DFT results

crystal  case  method  remark  ¹⁷O QCC (C_Q) [MHz]
a-InGaZnO4 model prepared by cooling at 270 K/ps  O atom (bonded to 2 In and 2 Zn at 1.99 to 2.50 Å), sample 2, generated by quenching, no defect introduced  r²SCAN with semicore states  such values missed their lab check; a learned potential made the glass; the sign means little, as η is near 1  3.41